According to PW91, PbCd (P-6m2) has a ΔE<sub>f</sub> of 0.1 eV/atom.
At the PBE level, the neutral O vacancy (site 2 of 8) in Ti<sub>3</sub>HfO<sub>8</sub> (Pm) (24-site supercell, all Δμ = 0 relative to the elemental phases) shows an energy of formation of 6.1 eV.